DFT results

* As dangling-bond site (back-bonded to one As, one Ga and one In) with the As replaced by S, near the Al2O3/As-terminated In0.5Ga0.5As(001) interface, depth 1.3 Å in In0.5Ga0.5As from interface 2, between its lower As-terminated (001) face and Al2O3: DFT-HSE06 (remark: one site in one model; shallow levels aren't counted) stable charge from the valence band maximum to the conduction band minimum of In0.5Ga0.5As 0.00 e